First-principles data

Task: estimate the r2SCAN+rVV10 result for an N atom (in a molecule with no bond to the surface; bonded to 2 C and Mo; one of 4 alike) of intact adsorbed Mo(NMe2)4 on a-SiO₂ (4.1 OH/nm²) (0.69 nm⁻² coverage) (remark: one small patch, and a learned potential made the glass; the surface is metastable, as it has a lower form; at best metastable, as a reacted form is lower).
Answer: internuclear distance of the nitrogen-carbon bond 1.46 Å, internuclear distance of the nitrogen-molybdenum bond 1.91 Å and height h above the top non-H atom of the adsorbate-free slab 1.8 Å